| compound | space group | system | theory | result |
|---|---|---|---|---|
| BaSrZr₂O₆ | P4/mmm, #123 | - | DFT-r2SCAN | structural energy difference relative to the Pmm2 form 0.06 meV per atom |
| In₅GaN₆ | P3m1, #156 | +1% strain applied along the [0001] axis | GFN1-xTB (tight binding) | cell volume per atom 17 Å³ per atom |